Computed values

HSE06-D3(BJ)//r²SCAN+rVV10 gives the reaction Sn* + 4 F* + SiI4(g) → Sn vacancy + SnF3I(g) + SiFI3(g) at a top Sn atom (originally bonded to 6 F) on (001) surface of SnF4 (A = 1.65 nm² per surface cell) (remark: r2SCAN+rVV10 missed its lab check on which materials etch) an overall reaction energy, normalised to the number of atoms removed of 2.81 eV.
ωB97M-V//r²SCAN+rVV10 gives the reaction Hf* + 4 F* + TMEDA(g) → Hf vacancy + HfF4(TMEDA)(g) (TMEDA = tetramethylethylenediamine) at a top Hf atom (originally bonded to 6 F) on (100) surface of HfF4 (A = 1.52 nm² per surface cell) (remark: not checked against measurements) an overall reaction energy, normalised to the number of atoms removed of 1.49 eV.
rev-vdW-DF2//r²SCAN+rVV10 gives the reaction Al* + 3 F* + HCOOH(g) → Al vacancy + AlF2(HCOO)(g) + HF(g) at a top Al atom (originally bonded to 2 O and 2 F) on amorphous Al2O3 (7.2 F nm⁻²) (A = 1.11 nm² per surface cell) (remark: r2SCAN+rVV10 missed its lab check on which materials etch; one patch of a glass that a learned potential made; the surface is metastable, as it has a lower form) an overall reaction energy, normalised to the number of atoms removed of 2.50 eV.
ωB97M-V//r²SCAN+rVV10 predicts that the reaction Al* + 3 F* + 2 Hhfac(g) → Al vacancy + AlF(hfac)2(g) + 2 HF(g) at a top Al atom (originally bonded to 5 F) on amorphous AlF3 (1.39 nm² cell) (remark: r2SCAN+rVV10 missed its lab check on which materials etch; one site of one small amorphous model) has an overall reaction energy, normalised to the number of atoms removed of 3.12 eV.
RPBE//r²SCAN+rVV10 predicts that the reaction Co* + 2 Cl* + Hacac(g) → CoCl(acac)(g) + HCl(g) at the added Co atom (originally bonded to 4 Cl) on CoCl2(10-14) with one added CoCl2 unit (1.49 nm² cell) (remark: r2SCAN+rVV10 missed its lab check on which materials etch; its electronic state is in doubt) has an overall reaction energy, normalised to the number of atoms removed of 0.19 eV.
rev-vdW-DF2//r²SCAN+rVV10 gives the etch reaction ZnO(s) + 2 HCl(g) + N2H4(g) → ZnCl2(N2H4)(g) + H2O(g) of bulk ZnO in P63mc (remark: only r2SCAN+rVV10 has a lab check's verdict) an overall reaction energy, normalised to the number of atoms removed of -1.05 eV.
HSE06-D3(BJ)//r²SCAN+rVV10 gives the etch reaction YF3(s) + HCOOH(g) → YF2(HCOO)(g) + HF(g) of bulk YF3 in Pnma (remark: only r2SCAN+rVV10 has a lab check's verdict) an overall reaction energy, normalised to the number of atoms removed of 4.09 eV.
HSE06-D3(BJ)//r²SCAN+rVV10 gives the reaction Hf* + 4 F* + 2 CH4(g) → HfF2(CH3)2(g) + 2 HF(g) at the added Hf atom (originally bonded to 6 F) on HfF4(100) with one added HfF4 unit (1.52 nm² cell) (remark: r2SCAN+rVV10 missed its lab check on which materials etch) an overall reaction energy, normalised to the number of atoms removed of 6.14 eV.
rev-vdW-DF2//r²SCAN+rVV10 gives the reaction La* + 3 F* + 2 Ga(NMe2)3(g) → La vacancy + LaF(NMe2)2(g) + 2 GaF(NMe2)2(g) at a top La atom (originally bonded to 9 F) on (0001) surface of LaF3 (A = 1.33 nm² per surface cell) (remark: r2SCAN+rVV10 missed its lab check on which materials etch) an overall reaction energy, normalised to the number of atoms removed of 6.89 eV.
ωB97M-V//r²SCAN+rVV10 predicts that the reaction Zr* + 4 F* + 2 Ga(NMe2)3(g) → ZrF2(NMe2)2(g) + 2 GaF(NMe2)2(g) at the added Zr atom (originally bonded to 6 F) on β-ZrF4(100) with one ZrF4 adunit (A = 1.54 nm² per surface cell) (remark: r2SCAN+rVV10 missed its lab check on which materials etch) has an overall reaction energy, normalised to the number of atoms removed of 2.99 eV.
ωB97M-V//r²SCAN+rVV10 gives the reaction In* + 3 iPrOH(g) → In vacancy holding 3 H + In(OiPr)3(g) at a top In atom (originally bonded to 5 O) on bare bixbyite In2O3(111) (1.78 nm² cell) (remark: r2SCAN+rVV10 missed its lab check on which materials etch) an overall reaction energy, normalised to the number of atoms removed of 1.42 eV.
ωB97M-V//r²SCAN+rVV10 predicts that the reaction Hf* + 4 F* + HCl(g) → Hf vacancy + HfF3Cl(g) + HF(g) at a top Hf atom (originally bonded to already come out onto the surface, 6.3 Å from its site, and has 6 F) on m-HfO2(-111) fluorinated to 18.3 F per nm² (restructured surface, 1.31 nm² supercell) (remark: r2SCAN+rVV10 missed its lab check on which materials etch; the surface has many rebuilt forms, and lower ones may exist; the surface is metastable, as it has a lower form) has an overall reaction energy, normalised to the number of atoms removed of 3.12 eV.